First-principles data

Q: What does r2SCAN give for an O vacancy near the interface of amorphous Al2O3 on amorphous SiO2 (2.6 Å into the amorphous Al2O3 from interface 1, at a site bonded to 3 Al) (remark: one site in one model; the same calculation in HSE06 missed its lab check)?
A: The thermodynamic transition level ε(+1/0) relative to the valence band maximum of amorphous Al2O3 is 3.11 eV.